Simulation summary

amorphous HfO2 with 6.7 OH per nm², (cyclopentadienyl)trimethoxohafnium adsorbed on a full inhibitor layer of aniline (bound by aniline + OH* → C6H6N* + H2O; 4.2 per nm²), 1.19 nm² cell
functional: transition-state theory on rev-vdW-DF2//r²SCAN+rVV10
remark: not checked against measurements; one patch of a glass that a learned potential made; with estimated vibrations
base-10 logarithm of the rate constant for desorption of the intact molecule in s⁻¹ at 150 °C: 12.7

clean TiN(100), reaction Ru(tmm)(CO)3 → Ru(tmm)(CO)2* + CO* (Ru(tmm)(CO)3 = tricarbonyl(trimethylenemethane)ruthenium) at a full inhibitor layer of pinacolborane (bound by HBpin → HBpin*; 2.2 per nm²), A = 1.78 nm², P = 10 Pa
functional: transition-state theory on optB88-vdW//r²SCAN+rVV10
remark: not checked against measurements; from a constrained structure, not a true saddle; the product can fall back, so it assumes a further step that takes 1 s; with estimated vibrations
log10 of the net rate per site in s⁻¹ at 150 °C, ignoring competing reactions: -18.5
log10 of the net rate per site in s⁻¹ at 250 °C, ignoring competing reactions: -17.5
log10 of the net rate per site in s⁻¹ at 350 °C, ignoring competing reactions: -16.9